Calculated properties

KCuZrSe3 (Cmcm), (011) surface, ending in Cu over 2 Se by r2SCAN => azimuthally averaged tensile surface stress 0.3 N/m
tin hexaselenohypodiphosphate (Sn2P2Se6) (P2_1/c), (011) surface plane, terminated by Se over Sn by r2SCAN+rVV10 => azimuthally averaged tensile surface stress 0.1 N/m
Pd5B2 (C2/c), (100) surface, ending in half a plane of Pd over Pd and B by r2SCAN => azimuthally averaged tensile surface stress 1.5 N/m
Ba2Sr6Ca3(10-11) surface (R-3m), terminated by Sr over Ca, Ba, Sr, Sr, Sr, Ca and Sr by r2SCAN => azimuthally averaged tensile surface stress 0.1 N/m
stannite copper zinc tin sulphide(101) surface, terminated by half a plane of Zn over S by r2SCAN => azimuthally averaged tensile surface stress -0.4 N/m
SrVO3(010) surface (P2_1/m), terminated by SrVO3 over SrVO3 by r2SCAN+U => azimuthally averaged tensile surface stress 0.6 N/m
Y3MnAlS7 (P63), (10-10) surface, ending in half a plane of Mn over S by r2SCAN => azimuthally averaged tensile surface stress -0.1 N/m
Cu2MgSiTe4(101) surface (I-42m), terminated by half a plane of Mg over Te by r2SCAN+rVV10 => azimuthally averaged tensile surface stress 0.3 N/m
Pd4Sb (I4/m), (101) surface, ending in Pd over Pd and Sb by r2SCAN => azimuthally averaged tensile surface stress 1.6 N/m
CaIr2ZnSi(112) surface (P4/nmm), terminated by Si over Ir by r2SCAN => azimuthally averaged tensile surface stress 1.4 N/m
orthorhombic nickel monogermanide(001) surface (Pnma), terminated by Ge over Ni by r2SCAN => azimuthally averaged tensile surface stress 1.0 N/m
TbBi2O4Br (P4/mmm), (102) surface, ending in O over O and Bi by r2SCAN (remark: 4f levels left out) => azimuthally averaged tensile surface stress 0.9 N/m
body-centered cubic gold(100) surface, terminated by Au over Au by r2SCAN => azimuthally averaged tensile surface stress 0.5 N/m
Pt3In2(10-10) surface (P6_3/mmc), terminated by half a plane of In over 4 Pt by r2SCAN => azimuthally averaged tensile surface stress 0.5 N/m
SrPtIn2(100) surface (Cmcm), terminated by SrPtIn2 over SrPtIn2 by r2SCAN => azimuthally averaged tensile surface stress 1.1 N/m
MnIrSi (Pnma), (100) surface, ending in Mn over Ir by r2SCAN => azimuthally averaged tensile surface stress -0.4 N/m
V3B4 (Immm), (001) surface, ending in V over B by r2SCAN => azimuthally averaged tensile surface stress 2.2 N/m
CdSe (Fm-3m), (311) surface, ending in half a plane of Se over Cd by r2SCAN => azimuthally averaged tensile surface stress 0.3 N/m
MgZr2N(10-11) surface (R-3m), terminated by half a plane of Mg over Zr by r2SCAN => azimuthally averaged tensile surface stress 1.7 N/m
YIrSn(210) surface (Pnma), terminated by Ir over Y by r2SCAN => azimuthally averaged tensile surface stress 1.2 N/m
La5MgRe3O16(001) surface (P-1), terminated by half a plane of La over O by r2SCAN => azimuthally averaged tensile surface stress -0.4 N/m
A15 Zr3Au(100) surface, terminated by half a plane of Zr over Zr2Au by r2SCAN => azimuthally averaged tensile surface stress 1.8 N/m
Ag2PdSnF8(100) surface (P-1), terminated by Ag over F by r2SCAN => azimuthally averaged tensile surface stress 0.0 N/m
C10H18Cu2N4O10(01-1) surface (P-1), terminated by H (out of H2O2) over O (out of NHO), H, half a plane of H, H, N, NH (out of NHO), Cu, HO2 (out of H2O2) and H by r2SCAN+rVV10 => azimuthally averaged tensile surface stress -0.1 N/m